* Ge3Si (Pm), Sn substituting for Ge (site 3 of 12), 1 in 24: DD-PBE0+SOC calculated largest energy gap near the Fermi level 0.439 eV, calculated E_LUMO − E_HOMO 0.439 eV
* Cu2ZnSiO4 (No. 12), point defect F_O (4-fold site), 1 out of 16: SOGGA11 calculated largest energy gap near the Fermi level 0.668 eV, calculated E_LUMO − E_HOMO 0.000 eV
* MgLu2TiO6 (No. 14): HSE calculated largest energy gap near the Fermi level 5.006 eV, calculated E_LUMO − E_HOMO 5.006 eV
* BaSrAg2Te2F2 (No. 99), point defect H_F, 1 out of 8: r²SCAN calculated largest energy gap near the Fermi level 2.032 eV, calculated E_LUMO − E_HOMO 2.032 eV
* Lu4V4SeO15 (No. 1): DD-RSH-CAM calculated largest energy gap near the Fermi level 2.985 eV, calculated E_LUMO − E_HOMO 2.985 eV
* MgZrIrAl (F-43m), Ga substituting for Al, 25% Ga: TASK calculated largest energy gap near the Fermi level 1.515 eV, calculated E_LUMO − E_HOMO 1.515 eV
* AsO2, ultrathin sheet: HSEsol calculated largest energy gap near the Fermi level 5.421 eV, calculated E_LUMO − E_HOMO 5.421 eV
* BN (F-43m), Pt substituting for B, 1 in 27: DD-RSH-CAM (remark: doubtful: the moment doesn't fit the electron count, so bands are partly filled on this k-mesh) calculated largest energy gap near the Fermi level 1.942 eV, calculated E_LUMO − E_HOMO 0.000 eV, total spin magnetic moment of the cell 1.25 μB, maximum site-projected spin moment 0.646 μB [measured: undoped BN (zincblende, F-43m): band gap = 6.4 eV (300 K)]
* Ag2S3 (Fdd2), Cu substituting for Ag, 1 in 12: HSE calculated largest energy gap near the Fermi level 2.085 eV, calculated E_LUMO − E_HOMO 2.085 eV
* Cs4Tl2Rh2BrCl11 (No. 6), middle pair: DSH (remark: doubtful: the step to a band edge, which was taken from another method's bands, may not hold here) calculated largest energy gap near the Fermi level 5.064 eV, calculated E_LUMO − E_HOMO 5.064 eV
* hawleyite (CdS): B3PW91 calculated largest energy gap near the Fermi level 2.401 eV, calculated E_LUMO − E_HOMO 2.401 eV [measured: band gap = 2.42 eV (sphalerite, 298 K)]
* Rb2VF4 (No. 139), neutral point defect Vac_F (next to 2 V), calculated in a cell of 28 atoms: DD-PBE0 calculated largest energy gap near the Fermi level 3.449 eV, calculated E_LUMO − E_HOMO 3.449 eV, total spin magnetic moment of the cell 1 μB, maximum site-projected spin moment 2.532 μB
* BaCo2F6 (No. 162), point defect Fe_Co, 1 out of 6: HSE calculated largest energy gap near the Fermi level 2.951 eV, calculated E_LUMO − E_HOMO 1.961 eV, total spin magnetic moment of the cell 19 μB, maximum site-projected spin moment 3.731 μB
* CsSrF3 (P4/mbm), neutral Sr vacancy, 30-atom cell: GGA-PBEsol calculated largest energy gap near the Fermi level 5.460 eV, calculated E_LUMO − E_HOMO 0.000 eV
* RbTe (No. 55), neutral point defect V_Te, calculated in a cell of 32 atoms: HSE calculated largest energy gap near the Fermi level 1.750 eV, calculated E_LUMO − E_HOMO 1.750 eV
* CuBC4N4 (No. 215), point defect Ta_Cu, 1 out of 4: HSE calculated largest energy gap near the Fermi level 2.237 eV, calculated E_LUMO − E_HOMO 1.393 eV